Relaxed structures from a DFT study of the reaction Si-CH3 + H2S → Si-SH + CH4 of one molecule with one Si-CH3 bond in porous organosilicate glass (SiCOH) with two methyl groups to three Si (modelled as Si27C18O45H54)

They can include metastable forms, forms that only their symmetry keeps from distorting, and reference structures, such as a clean host or a free molecule. Many lattices were held, and may come from another functional. Learned potentials proposed many of the starting structures, and made any amorphous part.

A cell of the film after the reaction, with the volatile product taken out (17 C, 52 H, 45 O, 1 S and 27 Si atoms), relaxed in r2SCAN+rVV10:
142
Lattice="13.1147 -0.3886 -0.0922 -0.3884 13.3201 0.3641 -0.1153 0.3827 12.5071" pbc="T T T"
O 9.801 -0.2 0.058
H 10.77 4.02 0.072
O 3.065 1.09 0.247
C 11.424 3.147 0.162
C 10.434 10.44 0.435
H 11.364 9.863 0.461
Si 10.779 12.249 0.509
Si 8.304 -0.187 0.695
O 0.633 5.09 0.794
Si 1.965 11.118 0.77
O 7.966 1.314 1.218
H 11.375 2.793 1.198
Si 2.074 5.693 1.241
H 9.819 10.129 1.287
O 1.55 9.696 1.387
H 6.089 3.699 1.644
H 7.725 4.379 1.565
Si 3.069 0.424 1.712
H 3.227 3.634 1.907
O 1.762 7.12 1.929
O 2.399 12.149 1.942
O 11.567 12.615 1.894
C 7.034 3.803 2.188
H 4.383 8.695 2.28
O 7.91 12.104 2.324
O 4.516 0.645 2.381
C 2.96 4.575 2.4
Si 1.957 8.601 2.516
H 6.727 9.317 2.527
O 1.949 1.138 2.629
Si 7.738 2.155 2.589
H 3.883 5.038 2.766
H 6.842 4.377 3.1
C 3.68 8.867 3.103
H 2.325 4.327 3.257
O 12.581 10.622 3.272
O 9.152 2.291 3.373
Si 11.795 12.039 3.381
H 8.176 9.245 3.544
C 7.154 9.634 3.483
H 3.834 9.89 3.465
Si 5.514 0.269 3.598
O 6.735 1.322 3.58
Si 7.182 11.463 3.631
O 0.872 8.775 3.718
O 5.668 12.078 3.737
O 13.04 -0.235 3.899
H 3.94 8.177 3.913
Si 1.177 1.169 4.044
O 10.402 11.792 4.146
H 6.57 9.173 4.285
O 0.623 2.655 4.356
H 11.228 5.929 4.422
Si 0.16 10.028 4.441
O 11.225 2.876 4.818
Si 9.78 2.139 4.867
O 4.766 0.377 5.017
O 7.962 11.92 4.986
O 10.022 0.574 5.224
O 2.165 0.746 5.241
H 2.767 6.23 5.302
S 10.36 6.505 5.273
O 1.271 10.887 5.25
Si 12.727 2.842 5.419
O 12.158 9.049 5.358
Si 9.491 12.291 5.404
O 0.046 4.771 5.783
H 8.533 3.971 5.922
Si 3.506 0.307 6.034
H 7.701 2.413 6.13
C 8.68 2.906 6.127
Si 11.839 7.705 6.199
H 2.963 4.798 6.314
C 2.6 5.832 6.308
H 2.382 8.482 6.385
O 0.124 7.295 6.5
H 3.89 9.38 6.626
Si 0.809 5.831 6.733
Si 1.919 10.837 6.743
H 12.549 0.805 6.807
H 9.796 10.381 6.915
O 2.924 12.097 6.913
C 12.838 1.849 6.97
H 3.204 6.406 7.015
C 2.857 9.269 6.974
C 9.99 11.456 6.962
H 9.108 2.818 7.131
H 11.064 11.586 7.142
H 3.884 2.442 7.206
C 3.799 1.388 7.488
H 0.743 2.242 7.464
O 11.208 8.16 7.613
H 12.183 2.267 7.741
O 0.661 10.966 7.777
H 9.452 11.872 7.821
H 4.724 1.103 7.999
H 2.871 8.939 8.017
H 2.976 1.288 8.204
O 0.611 5.425 8.299
H 4.758 10.114 9.068
H 4.583 7.342 9.205
Si 11.48 8.101 9.219
Si 0.443 10.847 9.373
H 4.313 5.647 9.63
O 12.147 6.667 9.582
O 12.52 9.279 9.625
H 2.505 3.662 9.725
Si 0.325 6.094 9.748
H 9.203 7.479 9.831
H 9.407 9.238 9.837
H 4.798 11.723 9.797
O -0.152 12.241 9.944
C 4.435 6.652 10.043
O 1.881 10.544 10.029
C 4.727 10.654 10.019
H 3.905 2.646 10.127
C 9.885 8.29 10.103
O 1.607 6.98 10.193
C 3.077 3.223 10.55
H 5.35 6.663 10.645
H 5.61 10.369 10.599
O 1.288 1.015 10.735
O 0.029 4.893 10.772
Si 2.981 7.173 11.048
Si 3.188 10.285 10.951
H 6.954 0.393 11.094
H 3.499 4.034 11.151
H 10.028 8.268 11.187
Si -0.054 13.053 11.339
O 3.145 8.74 11.452
Si 2.014 2.179 11.619
O 11.593 13.105 11.756
H 6.804 12.019 11.908
H 10.912 2.736 12.028
H 9.781 10.568 12.024
Si -0.083 4.337 12.304
O 3.092 11.268 12.253
C 6.567 13.013 12.299
O 0.875 3.026 12.393
O 2.885 6.303 12.417
O 0.577 12.087 12.478
H 5.553 12.978 12.714

A cell of the film after the reaction, with the volatile product taken out (17 C, 52 H, 45 O, 1 S and 27 Si atoms), relaxed in r2SCAN+rVV10:
142
Lattice="13.1147 -0.3886 -0.0922 -0.3884 13.3201 0.3641 -0.1153 0.3827 12.5071" pbc="T T T"
O 9.757 -0.166 0.06
C 11.49 3.347 0.087
O 3.038 1.099 0.298
H 5.614 12.643 0.317
C 10.389 10.471 0.414
H 11.317 9.894 0.495
Si 10.728 12.277 0.552
Si 8.277 -0.136 0.732
O 0.772 5.177 0.718
Si 1.96 11.134 0.806
H 11.413 3.004 1.124
O 7.953 1.377 1.235
Si 2.203 5.74 1.241
H 9.714 10.136 1.209
O 1.611 9.684 1.402
H 6.257 3.873 1.739
H 7.938 4.435 1.709
Si 3.031 0.436 1.763
H 3.354 3.643 1.762
O 1.891 7.119 2.024
O 2.401 12.153 1.988
O 11.451 12.614 1.977
C 7.197 3.886 2.298
C 3.047 4.526 2.333
O 4.462 0.694 2.449
O 7.92 12.189 2.388
H 4.417 8.818 2.452
H 6.703 9.399 2.451
Si 7.776 2.178 2.638
Si 1.992 8.624 2.577
O 1.879 1.125 2.663
H 3.943 4.956 2.793
H 2.375 4.187 3.128
H 7.032 4.437 3.23
C 3.673 8.962 3.242
O 12.565 10.633 3.301
O 9.191 2.169 3.437
C 7.127 9.68 3.419
Si 11.739 12.024 3.446
H 8.155 9.303 3.458
Si 5.497 0.324 3.634
O 6.709 1.383 3.591
H 3.771 9.989 3.609
Si 7.153 11.501 3.648
O 0.847 8.783 3.724
O 5.648 12.134 3.752
O 12.979 -0.237 3.956
Si 1.143 1.133 4.099
H 3.921 8.279 4.061
H 6.555 9.178 4.203
O 10.379 11.72 4.248
O 0.624 2.618 4.482
Si 0.137 10.025 4.464
H 2.499 6.2 4.923
S 10.491 6.544 4.862
Si 9.761 2.042 4.955
O 11.204 2.786 4.963
O 7.912 11.892 5.034
O 4.788 0.439 5.074
H 11.042 5.356 5.173
O 10.005 0.486 5.349
O 2.158 0.653 5.251
O 1.247 10.869 5.29
O 12.132 9.049 5.383
Si 9.442 12.21 5.49
Si 12.708 2.732 5.562
H 8.487 3.896 5.947
H 2.909 4.777 5.884
C 2.537 5.807 5.945
O -0.044 4.66 6.006
Si 3.509 0.269 6.057
H 7.635 2.35 6.133
Si 11.811 7.635 6.106
C 8.618 2.831 6.165
H 2.265 8.458 6.445
H 3.259 6.394 6.519
O 0.085 7.227 6.454
Si 0.856 5.812 6.693
H 12.66 0.613 6.835
H 3.799 9.27 6.784
Si 1.909 10.837 6.776
H 9.759 10.241 6.917
O 3.003 12.031 6.872
C 9.873 11.322 7.037
C 12.833 1.67 7.065
C 2.743 9.217 7.068
H 9.007 2.744 7.185
H 3.69 2.39 7.297
H 10.917 11.513 7.312
C 3.716 1.325 7.545
O 11.131 7.994 7.53
H 0.708 2.143 7.618
H 12.095 1.974 7.816
O 0.692 11.113 7.827
H 9.237 11.65 7.865
H 4.676 1.119 8.03
H 2.675 8.884 8.108
H 2.921 1.124 8.271
O 0.943 5.556 8.298
H 4.623 10.333 8.959
Si 11.468 8.032 9.124
H 4.636 7.34 9.158
Si 0.373 10.871 9.393
O 12.287 6.681 9.493
O 12.393 9.319 9.466
H 4.449 11.97 9.597
H 2.559 3.611 9.724
H 4.354 5.669 9.661
Si 0.505 6.178 9.73
H 9.33 9.002 9.796
H 9.281 7.233 9.865
C 4.558 10.918 9.88
C 4.516 6.686 10.029
O -0.218 12.234 10.035
C 9.902 8.11 10.073
O 1.743 10.458 10.132
H 3.942 2.593 10.18
O 1.703 7.112 10.285
H 5.504 10.809 10.419
C 3.11 3.186 10.569
H 5.457 6.699 10.588
O 0.192 4.94 10.708
O 1.288 1 10.78
Si 3.153 10.377 10.931
H 6.882 0.354 11.144
Si 3.118 7.272 11.075
H 10.095 8.148 11.149
H 3.528 4.01 11.158
O 3.339 8.843 11.432
Si -0.079 13.062 11.417
Si 2.017 2.179 11.644
O 11.589 13.163 11.849
H 10.942 2.954 11.954
H 9.809 10.618 11.958
H 6.721 12.005 12.052
O 3.054 11.353 12.239
Si 0.012 4.431 12.25
O 0.882 3.063 12.384
C 6.504 13.024 12.389
H 10.774 4.639 12.493
O 3.052 6.431 12.462
O 0.535 12.097 12.568

A cell of the film after the gas was taken out (18 C, 54 H, 45 O and 27 Si atoms), relaxed in r2SCAN+rVV10:
144
Lattice="13.1147 -0.3886 -0.0922 -0.3884 13.3201 0.3641 -0.1153 0.3827 12.5071" pbc="T T T"
O 3.143 0.98 0.168
O 9.471 12.963 0.321
H 11.49 9.75 0.425
C 10.55 10.308 0.352
Si 10.854 12.124 0.44
O 0.837 5.044 0.636
Si 2.069 11.011 0.674
H 11.475 2.871 1.009
Si 7.995 12.996 0.999
O 8.05 1.203 1.087
Si 2.276 5.616 1.127
H 9.9 9.983 1.172
O 1.703 9.567 1.273
H 7.978 4.269 1.406
H 6.307 3.682 1.498
Si 3.159 0.311 1.631
H 3.419 3.521 1.677
O 11.594 12.508 1.845
O 1.971 7.005 1.894
O 2.511 12.032 1.854
C 7.257 3.742 2.039
C 3.138 4.425 2.229
O 4.606 0.548 2.292
H 4.514 8.681 2.298
O 8.036 12.045 2.323
Si 2.088 8.509 2.447
Si 7.873 2.062 2.455
H 6.799 9.262 2.457
O 2.033 1.012 2.551
H 4.051 4.86 2.65
H 7.097 4.342 2.941
H 2.484 4.118 3.051
C 3.778 8.838 3.094
O 9.294 2.124 3.238
O 12.68 10.531 3.188
Si 11.87 11.931 3.323
C 7.224 9.562 3.419
Si 5.616 0.229 3.514
O 6.83 1.287 3.451
H 8.248 9.175 3.471
H 3.887 9.868 3.452
O 0.953 8.675 3.601
Si 7.276 11.389 3.606
O 5.776 12.032 3.708
H 4.028 8.161 3.918
Si 1.266 1.055 3.97
H 11.295 6.271 3.994
O 10.503 11.65 4.123
H 6.64 9.086 4.211
O 0.734 2.549 4.294
O -0.391 13.381 4.282
Si 0.255 9.923 4.351
O 11.323 2.751 4.749
Si 9.881 2.01 4.753
H 9.875 6.991 4.781
O 4.878 0.4 4.934
H 2.744 6.126 4.935
C 10.828 6.484 4.961
O 8.059 11.792 4.974
O 10.115 0.457 5.159
O 2.254 0.61 5.159
O 1.379 10.771 5.153
O 12.256 8.945 5.267
Si 12.823 2.71 5.36
H 10.627 5.524 5.444
Si 9.593 12.17 5.374
H 8.577 3.861 5.716
O 0.109 4.634 5.775
Si 3.617 0.207 5.935
H 7.762 2.305 5.948
H 3.064 4.688 5.906
C 8.736 2.805 5.959
C 2.703 5.722 5.952
Si 11.935 7.523 5.995
H 2.454 8.377 6.293
O 0.252 7.18 6.38
Si 0.973 5.735 6.583
H 3.389 6.292 6.583
H 3.976 9.224 6.616
Si 2.051 10.746 6.635
H 12.761 0.616 6.678
O 3.121 11.963 6.726
C 12.928 1.678 6.886
C 2.924 9.145 6.911
H 9.984 10.276 6.884
C 10.103 11.362 6.942
H 9.135 2.75 6.976
H 11.161 11.563 7.149
H 3.837 2.308 7.202
C 3.842 1.238 7.437
H 0.798 2.164 7.45
O 11.227 7.877 7.416
H 12.182 1.998 7.622
O 0.834 10.993 7.692
H 9.518 11.736 7.788
H 4.795 1.008 7.926
H 2.873 8.808 7.951
H 3.038 1.044 8.155
O 0.958 5.39 8.177
H 4.739 10.191 8.839
Si 11.573 7.926 9.005
H 4.751 7.204 9.056
O 12.522 9.2 9.33
Si 0.502 10.75 9.254
O 12.365 6.565 9.4
H 4.451 5.528 9.535
H 4.593 11.821 9.501
H 2.634 3.51 9.612
Si 0.573 6.043 9.61
H 9.457 8.943 9.69
H 9.373 7.174 9.761
C 4.686 10.764 9.769
C 4.612 6.54 9.917
O -0.09 12.118 9.89
C 10.012 8.039 9.963
O 1.867 10.338 10.002
H 4.025 2.5 10.062
O 1.799 6.968 10.125
H 5.631 10.633 10.302
C 3.189 3.085 10.455
H 5.543 6.544 10.492
O 0.275 4.823 10.615
O 1.371 0.894 10.66
Si 3.268 10.235 10.81
Si 3.198 7.128 10.942
H 3.601 3.909 11.048
H 10.213 8.072 11.038
O 3.426 8.697 11.306
Si 0.026 12.937 11.279
H 6.58 13.408 11.419
Si 2.106 2.065 11.528
O 11.68 13.002 11.706
H 11.033 2.808 11.836
H 9.95 10.424 11.914
H 6.848 11.759 12.002
O 3.172 11.211 12.118
Si 0.092 4.302 12.152
O 0.974 2.941 12.284
O 3.106 6.288 12.329
C 6.613 12.782 12.315
H 10.848 4.495 12.358
O 0.652 11.977 12.426
C 11.452 3.59 12.477
H 5.612 12.774 12.76

A cell of the film with the gas or its products, at a minimum along the reaction's path (18 C, 56 H, 45 O, 1 S and 27 Si atoms), relaxed in r2SCAN+rVV10:
147
Lattice="13.1147 -0.3886 -0.0922 -0.3884 13.3201 0.3641 -0.1153 0.3827 12.5071" pbc="T T T"
O 9.85 -0.27 0.008
O 3.093 1.03 0.2
C 10.439 10.358 0.428
H 11.359 9.767 0.486
Si 10.817 12.162 0.479
Si 8.363 -0.227 0.66
O 0.772 5.035 0.697
Si 2.042 11.037 0.712
O 8.049 1.312 1.11
H 11.384 2.898 1.052
Si 2.208 5.627 1.175
O 1.683 9.599 1.326
H 9.801 10.074 1.273
H 7.965 4.374 1.503
H 6.296 3.79 1.603
Si 3.135 0.352 1.659
H 3.368 3.55 1.761
O 1.891 7.028 1.915
O 2.479 12.075 1.88
O 11.597 12.535 1.865
C 7.254 3.828 2.131
O 4.6 0.586 2.285
C 3.084 4.463 2.296
H 4.49 8.612 2.293
O 7.978 12.145 2.347
Si 7.863 2.137 2.505
Si 2.063 8.521 2.482
H 6.762 9.352 2.475
O 2.035 1.049 2.612
H 3.996 4.914 2.701
H 2.437 4.168 3.129
H 7.108 4.397 3.055
C 3.773 8.804 3.098
O 12.67 10.555 3.222
O 9.281 2.169 3.292
Si 11.862 11.958 3.346
C 7.207 9.642 3.431
H 3.916 9.837 3.437
Si 5.586 0.291 3.534
O 6.808 1.34 3.466
H 8.232 9.255 3.46
Si 7.248 11.466 3.636
O 0.951 8.706 3.656
O 5.743 12.09 3.769
H 4.017 8.136 3.931
Si 1.244 1.09 4.017
H 11.341 6.355 3.986
O 10.482 11.684 4.13
H 6.639 9.161 4.232
O 0.695 2.58 4.325
O -0.403 13.405 4.312
Si 0.26 9.965 4.393
Si 9.872 2.05 4.806
O 11.298 2.821 4.805
H 9.903 7.049 4.763
O 4.829 0.499 4.936
C 10.855 6.543 4.949
O 8.048 11.867 4.995
H 2.78 6.163 5.051
O 10.145 0.496 5.185
O 2.212 0.661 5.23
O 1.393 10.826 5.17
O 12.275 9 5.331
Si 12.805 2.762 5.398
H 10.649 5.57 5.405
Si 9.591 12.212 5.39
H 8.533 3.861 5.794
O 0.118 4.682 5.793
Si 3.6 0.271 5.97
H 7.753 2.286 6.018
C 8.716 2.806 6.025
H 3.073 4.73 6.038
Si 11.936 7.565 6.027
C 2.707 5.762 6.067
H 2.441 8.424 6.342
O 0.248 7.22 6.436
Si 0.957 5.771 6.643
H 3.979 9.267 6.594
H 12.686 0.682 6.732
H 3.37 6.339 6.717
Si 2.067 10.802 6.652
O 3.139 12.018 6.741
C 12.906 1.736 6.93
C 2.938 9.201 6.927
H 9.962 10.304 6.891
H 9.122 2.752 7.04
C 10.096 11.389 6.951
H 11.158 11.574 7.151
H 3.848 2.356 7.257
O 11.195 7.893 7.437
C 3.846 1.285 7.48
H 0.79 2.18 7.47
H 12.192 2.093 7.68
O 0.851 11.051 7.71
H 9.522 11.768 7.802
H 4.799 1.042 7.96
H 2.922 8.885 7.974
H 3.044 1.088 8.2
O 0.889 5.4 8.23
H 4.775 10.163 8.927
Si 11.548 7.962 9.024
H 4.696 7.231 9.114
O 12.55 9.204 9.312
Si 0.508 10.775 9.264
O 12.299 6.585 9.446
H 2.531 3.525 9.628
H 4.393 5.552 9.572
H 4.675 11.79 9.608
Si 0.504 6.06 9.66
H 9.467 9.06 9.696
H 9.327 7.296 9.793
C 4.715 10.727 9.863
O -0.113 12.121 9.916
C 4.553 6.559 9.968
C 9.993 8.143 9.982
O 1.876 10.379 10.015
H 3.951 2.569 10.104
O 1.735 6.981 10.171
H 5.635 10.549 10.425
C 3.092 3.13 10.482
H 5.484 6.555 10.545
O 1.328 0.902 10.696
S 7.284 3.672 10.708
O 0.203 4.845 10.67
Si 3.251 10.243 10.861
Si 3.133 7.137 10.992
H 6.983 0.251 11.067
H 3.465 3.979 11.066
H 10.196 8.184 11.056
H 6.051 3.724 11.236
Si -0.009 12.937 11.307
O 3.355 8.703 11.371
Si 2.035 2.089 11.562
O 11.638 12.991 11.725
H 7.753 2.982 11.764
H 10.965 2.813 11.881
H 9.802 10.476 12.01
H 6.821 11.903 11.98
Si 0.016 4.311 12.201
O 3.147 11.23 12.161
O 0.884 2.939 12.319
C 6.601 12.922 12.313
H 10.767 4.507 12.378
O 3.035 6.283 12.371
C 11.373 3.605 12.518
O 0.621 11.982 12.456
H 5.593 12.925 12.743

A cell of the film with the gas or its products, at a minimum along the reaction's path (18 C, 56 H, 45 O, 1 S and 27 Si atoms), relaxed in r2SCAN+rVV10:
147
Lattice="13.1147 -0.3886 -0.0922 -0.3884 13.3201 0.3641 -0.1153 0.3827 12.5071" pbc="T T T"
O 2.974 1.202 0.052
C 11.426 3.328 0.431
Si 10.804 12.045 0.444
H 10.981 4.325 0.509
Si 8.473 -0.058 0.552
C 10.196 10.315 0.633
H 11.037 9.614 0.684
Si 2.106 11.002 0.7
O 0.967 4.678 0.815
O 8.261 1.504 0.983
Si 2.275 5.556 1.175
H 11.449 2.885 1.432
Si 3.077 0.491 1.497
H 6.866 4.252 1.515
O 1.852 9.637 1.488
H 8.618 4.527 1.567
H 9.633 10.226 1.567
O 1.738 6.99 1.722
O 2.434 12.215 1.721
O 11.695 12.431 1.759
H 3.721 3.754 1.969
O 4.568 0.759 2.053
C 7.773 4.084 2.104
O 8.004 12.334 2.25
H 6.496 9.648 2.295
Si 8.053 2.295 2.399
C 3.313 4.671 2.409
H 4.464 8.185 2.445
O 2.005 1.153 2.505
Si 2.027 8.378 2.488
H 4.158 5.281 2.745
H 7.667 4.61 3.058
O 6.77 1.649 3.17
C 3.718 8.399 3.218
H 8.008 9.376 3.177
C 7.024 9.854 3.23
O 12.641 10.444 3.198
Si 5.581 0.574 3.304
O 9.366 2.042 3.317
H 2.713 4.386 3.28
Si 11.898 11.884 3.265
Si 7.214 11.66 3.501
O 0.864 8.558 3.615
H 3.942 9.387 3.634
O 5.757 12.377 3.633
Si 1.224 1.1 3.917
H 11.352 6.376 4.01
H 3.835 7.654 4.011
H 6.466 9.385 4.045
O 10.485 11.689 4.017
O -0.336 13.316 4.212
O 0.573 2.538 4.252
Si 0.276 9.871 4.352
O 4.834 0.853 4.703
H 9.926 7.093 4.789
Si 9.884 1.968 4.858
O 8.042 11.955 4.87
O 11.252 2.834 4.958
C 10.866 6.562 4.973
O 1.491 10.715 5.008
O 2.233 0.711 5.112
O 10.249 0.427 5.225
Si 9.6 12.172 5.299
Si 12.805 2.718 5.418
H 10.635 5.589 5.417
O 12.35 8.983 5.389
H 2.982 5.953 5.606
Si 3.685 0.35 5.735
H 8.395 3.68 5.805
O 0.197 4.617 5.803
H 7.676 2.067 5.925
C 8.613 2.627 6.015
Si 11.971 7.545 6.061
H 3.766 8.943 6.086
O 3.394 12.05 6.237
Si 2.288 10.875 6.416
O 0.263 7.16 6.462
C 2.693 5.667 6.623
H 12.689 0.622 6.721
H 9.853 10.145 6.673
H 3.074 4.655 6.805
Si 0.863 5.689 6.812
C 10.016 11.217 6.81
C 12.995 1.655 6.915
C 3.113 9.301 6.886
H 8.954 2.558 7.053
H 2.36 8.531 7.083
H 11.071 11.359 7.073
H 0.922 2.021 7.345
H 3.816 2.245 7.29
H 3.188 6.341 7.325
C 3.897 1.157 7.369
O 11.24 7.875 7.479
O 1.199 11.34 7.546
H 12.386 2.042 7.739
H 9.408 11.557 7.655
H 4.875 0.925 7.803
H 3.717 9.434 7.787
H 3.125 0.807 8.064
O 0.439 5.312 8.344
O 0.079 9.408 8.948
H 4.558 7.282 9.041
Si 11.815 8.158 8.977
Si 0.867 10.808 9.035
H 5.262 9.727 9.348
H 1.924 3.412 9.4
H 4.475 5.604 9.595
H 10.359 10.025 9.599
O 12.206 6.737 9.66
H 3.489 2.657 9.773
Si 0.284 6.036 9.789
O 2.273 10.616 9.803
O -0.058 11.889 9.809
C 4.508 6.645 9.93
H 5.265 11.411 9.893
H 9.621 8.464 10.023
C 10.561 9.024 9.992
O 1.673 6.784 10.143
C 2.607 3.133 10.209
C 5.087 10.379 10.208
H 5.435 6.78 10.497
O 1.256 0.68 10.66
H 2.932 4.05 10.714
H 7.102 0.462 10.946
O -0.1 4.915 10.868
Si 3.392 10.185 10.894
Si 3.045 7.079 10.96
H 10.926 9.132 11.017
H 5.831 10.125 10.97
Si -0.016 12.666 11.228
Si 1.778 2.024 11.411
S 5.844 3.414 11.35
O 3.103 8.657 11.36
O 11.598 12.615 11.613
H 6.874 12.113 11.879
H 5.02 2.591 12.022
H 6.926 2.941 11.993
O 0.508 2.717 12.14
O 3.24 11.169 12.19
C 6.694 13.144 12.199
H 10.664 3.088 12.312
Si -0.113 4.21 12.336
O 3.037 6.206 12.329
H 9.427 10.395 12.317
O 9.847 0.159 12.436
O 0.656 11.716 12.356
H 5.685 13.191 12.624

A cell of the film with the gas or its products, at a minimum along the reaction's path (18 C, 56 H, 45 O, 1 S and 27 Si atoms), relaxed in r2SCAN+rVV10:
147
Lattice="13.1147 -0.3886 -0.0922 -0.3884 13.3201 0.3641 -0.1153 0.3827 12.5071" pbc="T T T"
O 2.982 0.913 0.134
C 11.391 3.094 0.072
H 11.218 9.702 0.242
C 10.3 10.298 0.22
H 11.981 7.153 0.278
Si 10.683 12.092 0.381
O 0.702 4.872 0.697
Si 1.882 10.944 0.664
Si 7.849 13.013 0.944
H 10.389 6.756 0.992
H 9.658 9.953 1.039
O 7.911 1.212 1.086
H 11.336 2.73 1.104
Si 2.124 5.519 1.135
C 11.445 6.932 1.205
O 1.508 9.508 1.273
Si 2.982 0.256 1.602
H 11.886 6.043 1.657
H 3.37 3.505 1.765
O 1.769 6.934 1.833
O 2.322 11.977 1.835
O 11.436 12.396 1.797
H 11.545 7.779 1.886
S 7.084 3.918 1.998
H 4.341 8.565 2.232
O 7.861 12.028 2.242
O 4.429 0.486 2.271
C 3.036 4.412 2.281
H 6.649 9.236 2.305
Si 1.912 8.423 2.416
O 1.859 0.968 2.517
Si 7.736 1.969 2.501
H 3.928 4.901 2.687
C 3.617 8.729 3.037
H 2.39 4.106 3.11
O 12.501 10.414 3.159
O 9.129 1.99 3.316
H 7.062 4.323 3.279
H 8.116 9.131 3.291
C 7.087 9.508 3.27
Si 11.707 11.825 3.277
O 6.663 1.191 3.447
H 3.743 9.756 3.397
Si 5.438 0.134 3.48
Si 7.114 11.328 3.51
O 0.803 8.576 3.598
O 5.605 11.947 3.628
Si 1.092 0.969 3.937
H 3.869 8.047 3.857
H 11.085 6.114 4.04
H 6.522 9.001 4.057
O 10.333 11.564 4.074
O 12.566 12.887 4.139
O 0.541 2.447 4.296
Si 0.078 9.816 4.332
Si 9.719 1.872 4.833
O 11.145 2.635 4.833
H 9.682 6.87 4.818
O 4.713 0.265 4.908
O 7.885 11.715 4.89
C 10.633 6.362 5.006
O 2.092 0.515 5.114
H 2.618 6.013 5.053
O 1.184 10.681 5.142
O 9.969 0.315 5.212
O 12.075 8.825 5.236
Si 9.418 12.039 5.336
Si 12.666 2.598 5.395
H 10.429 5.419 5.522
H 8.404 3.702 5.82
O -0.047 4.522 5.804
Si 3.442 0.105 5.907
H 7.586 2.14 6.016
C 8.559 2.64 6.042
H 2.903 4.586 6.049
Si 11.757 7.421 6
C 2.537 5.618 6.071
H 2.273 8.282 6.271
O 0.072 7.076 6.391
Si 0.784 5.633 6.635
H 3.792 9.137 6.585
Si 1.859 10.648 6.622
H 12.585 0.502 6.707
H 3.196 6.198 6.723
O 2.922 11.87 6.723
H 9.74 10.073 6.769
C 12.809 1.554 6.91
C 2.743 9.052 6.887
C 9.881 11.153 6.875
H 8.951 2.568 7.061
H 10.938 11.321 7.109
H 3.705 2.217 7.15
C 3.686 1.15 7.396
H 0.705 1.994 7.421
O 11.062 7.811 7.417
H 12.118 1.902 7.687
O 0.637 10.874 7.678
H 9.287 11.503 7.726
H 4.633 0.903 7.886
H 2.701 8.713 7.926
H 2.879 0.981 8.118
O 0.709 5.294 8.228
H 4.585 10.064 8.866
H 4.497 7.147 9.021
Si 11.369 7.859 9.013
Si 0.323 10.656 9.247
O 12.117 6.482 9.435
O 12.348 9.107 9.356
H 4.183 5.465 9.469
H 4.47 11.697 9.529
H 2.425 3.461 9.596
H 9.254 8.925 9.616
Si 0.327 5.963 9.656
H 9.139 7.16 9.728
C 4.531 10.637 9.796
C 4.363 6.466 9.869
C 9.786 8.02 9.927
O -0.27 12.03 9.866
H 3.836 2.467 10.021
O 1.701 10.266 9.983
O 1.553 6.897 10.155
H 5.463 10.479 10.346
C 2.994 3.035 10.429
H 5.302 6.443 10.431
O 1.242 0.794 10.609
O 0.033 4.756 10.674
Si 3.086 10.141 10.816
Si 2.975 7.04 10.937
H 6.853 0.22 10.993
H 3.399 3.855 11.03
H 9.957 8.075 11.005
Si -0.135 12.864 11.243
O 3.209 8.603 11.324
Si 1.935 1.981 11.491
O 11.53 12.97 11.664
H 9.67 10.477 11.782
H 10.825 2.716 11.934
H 6.692 11.86 11.863
O 2.99 11.129 12.115
O 0.765 2.805 12.244
Si -0.099 4.182 12.196
C 6.473 12.87 12.223
O 2.918 6.173 12.309
O 0.47 11.904 12.402
H 10.672 4.388 12.513
H 5.466 12.863 12.655
O 9.219 13.378 12.799
